When a Co-on-In substitution in ZB InP (defect charge -1, spin magnetic moment 3 μB) is calculated with DFT-PBEsol, the Co-P bond length (4 nearest P atoms) is 2.26 Å and the Co–P bond-stretching force constant (4 nearest P neighbours) is 5.1 eV/Å².